anatase polymorph of TiO2 with 2 Sc and 1 W incorporated substitutionally at Ti sites for every 8 formula units, relaxed to zero stress, lowest-energy configuration sampled, SG P1, axes as in ideal anatase, a ≤ b by DFT-PBEsol (remark: not checked against measurements; functionals disagree on whether it's polar; includes local shifts around the defects) → average Ti polar off-centering along a 0.010 Å, avg. Ti polar shift ∥ b 0.026 Å, mean polar off-centring of titanium along the c axis 0.018 Å
silicon, silicon–germanium defect pair (Si_i–Ge_Si), charge -1, spin 1/2, about Cs symmetry, nucleus: Si with 3 Si at 2.29 to 2.47 Å and 1 Ge at 2.50 Å, part of the defect, 2.5 Å from the atom with the most spin by r2SCAN on HSE06 geometries (remark: probably depends on the cell's size; sensitive to the k-mesh) → atomic spin population (Voronoi partitioning) 0.120 electrons
α-cristobalite SiO2(101) surface with 4.9 single silanol groups per nm², band of the bend of OH bonded to Si (mixed with the motion of the slab's own bonds; Si-O stretch of OH bonded to Si; 4 modes per cell) at the reacting site before the step O-H* + HfCp(NMe2)3 → O-Hf(C5H5)(NMe2)2* + HNMe2, slab model with a cell area of 1.6 nm² by r2SCAN+rVV10 (remark: not checked against measurements) → IR band intensity per simulation cell (electric field along the surface normal) 11 km/mol
free-standing HfO2 slab (parent phase: polar orthorhombic Pca21, orientation: (111), cation layers: 5), c as the polar axis, biaxial strain of -1.5%, no adsorbates by PBEsol on r2SCAN+rVV10 geometries (remark: not checked against measurements) → bulk energy change from the unstrained monoclinic (P21/c) phase to the parent crystal at the slab's strain 80.0 meV per cation, vacuum level step across the film (positive-polarization side minus negative-polarization side) -2.22 eV
cleavage of free NbBr4⁺ into NbBr3 and Br with the charge retained on the Br fragment by ωB97M-V//ωB97X-D3(BJ) (remark: not checked against measurements) → E_diss at 0 K 7.35 eV
CH3CHO adsorbed on Ru(10-15) by rev-vdW-DF2 (remark: this method missed its lab check on binding energies) → harmonic Gibbs free energy of adsorption at 10 Pa and 200 °C -0.46 eV, harmonic Gibbs free energy of adsorption at 10 Pa and 300 °C -0.18 eV, harmonic Gibbs free energy of adsorption at 10 Pa and 400 °C 0.09 eV
gaseous SeI, name: selenium monoiodide by ωB97M-V//ωB97X-D3(BJ) (remark: not checked against measurements; probably a little low, as the bonds to iodine come out too short) → EA (vertical) 2.34 eV, negative-ion vertical detachment energy 2.47 eV
interstitial H in non-crystalline In-Zn oxide of metal ratio In:Zn = 1:3, 153-atom supercell, sample 6 by HISS + transition-state theory with r2SCAN prefactors (remark: a learned potential made the glass; the activation energy is too high, to judge by measurements; the highest saddle's energy is only estimated) → log10 of the defect diffusion coefficient in cm²/s for charge state +1 at 100 °C -20.1, log10 of the defect diffusion coefficient in cm²/s for charge state +1 at 200 °C -16.2, log10 of the defect diffusion coefficient in cm²/s for charge state +1 at 300 °C -13.7, log10 of the defect diffusion coefficient in cm²/s for charge state +1 at 400 °C -11.9